Computed values

HSEsol gives Ba₂CaB₂O₆ (C2/m) (-3% biaxial strain in the (001) plane, other dimensions held) a calculated band gap of 5.77 eV.
DFT (PBE) gives Ca₂TaSnO₆ (P4/mmm) (at 10 GPa) a calculated band gap of 0.00 eV.
GW (G₀W₀@PBE) predicts that CuCNTe (R3m) has a calculated band gap of 2.32 eV.
GW (G₀W₀@PBE) predicts that Ga₃PAs₂ (Imm2) has a calculated band gap of 1.79 eV.